Calculations on ordered Sn₀.₅Ge₀.₅S (R3̄m) with PBE yield a formation energy per atom of -0.30 eV per atom.
Calculations on a two-dimensional crystal of MoTaSe₂S₂ with PET-OMat-S (machine-learned potential) yield a formation energy per atom of -0.86 eV per atom.
Calculations on Bi₃InSc₂ (P6̄m2) with PBEsol (remark: doubtful: it includes the strain energy of another functional's geometry) yield a formation energy per atom of -0.32 eV per atom.
Calculations on W4S7Te (P3m1) with PET-OMAD-S+D3(BJ) (machine-learned potential) yield a formation energy per atom of -0.88 eV per atom.
With PBE, we obtain for Hf₂CO (R3̄m) a formation energy per atom of -1.80 eV per atom.
Calculations on FePdRb₃O₄ (Cmcm) with PBE+U yield a formation energy per atom of -1.39 eV per atom.
With SevenNet-l3i5 (machine-learned potential), we obtain for NbTaSb₂O₁₀ (Pm) a formation energy per atom of -1.92 eV per atom.
With PBEsol, we obtain for Sr3P4 (Fdd2) a formation energy per atom of -1.00 eV per atom.
Calculations on Al₃AgCo₂ (Cm) with PBE yield a formation energy per atom of -0.22 eV per atom.
Calculations on ordered Sc₀.₆Ga₀.₄N (I4/mmm) with PBEsol yield a formation energy per atom of -1.31 eV per atom.
With r2SCAN+D3(BJ), we obtain for ScBiSb₂Te₆ (R3m) a formation energy per atom of -0.48 eV per atom.
Calculations on PbNi₇O₁₂ (R3̄) with PBE+U yield a formation energy per atom of -0.96 eV per atom.
With PBEsol, we obtain for CuMnSeTe (R3m) (remark: not the ground state) a formation energy per atom of -0.11 eV per atom.
Calculations on Au3In4Sn2 (P-3m1) with SCAN yield a formation energy per atom of -0.32 eV per atom.
With MACE-MPA-0 (machine-learned potential), we obtain for ZnScInO₄ (R3m) a formation energy per atom of -2.33 eV per atom.
With LDA, we obtain for ScBN₂ (P3̄m1) (remark: doubtful: it includes the strain energy of another functional's geometry) a formation energy per atom of -0.65 eV per atom.